Calculated properties

O vacancy next to 2 substitutional N on 2 neighboring O sites, near the interface of amorphous HfO2 on amorphous InGaZn4O7, within non-crystalline InGaZn4O7, 0.6 Å from interface no. 1 by TASK (remark: one site in one model; shallow levels aren't counted; involves a charge at which two N have bonded as N2 or its anion; the defect moves or rebonds away from this site; includes a wider rearrangement of the stack; a more oxidized form may be more stable) => stable defect charge at EF − EV = 0, with EV that of a-InGaZn4O7 6 e